Computed values

Crystal, Space group, Case, Functional, Remark, E_surf [J/m^2], measured
Nb5Se2S2, C2/m, "(001) facet, 13.8 Å slab", PBEsol, -, 0.90, -
VWN2, Imm2, "(100) facet, 4.2 Å slab", PBE, -, 2.76, -
PtNi6, C2/m, "(100) facet, 14.9 Å slab", PBEsol, doubtful: it includes the strain energy of another functional's geometry, 2.71, -
CdHg2S3, P3m1, "(11-20) facet, 4.2 Å slab", PET-OMAD-S+D3(BJ) (machine-learned potential), -, 0.45, -
ZrS, P4/nmm, "(110) surface, 10.2 Å film", SevenNet-0 (machine-learned potential), -, 0.41, -
CaF2, Fm-3m, "(111) facet, 12.5 Å slab", r2SCAN, doubtful: it includes the strain energy of another functional's geometry, 0.48, "surface energy = 0.45 J/m² ((111) face, 298 K)"
MgAg2, Cmcm, "(001) facet, 11.9 Å slab", r2SCAN, doubtful: it includes the strain energy of another functional's geometry, 0.87, -
GeSiCSn, R3m, "(11-20) facet, 3.8 Å slab", PBE, -, 0.78, -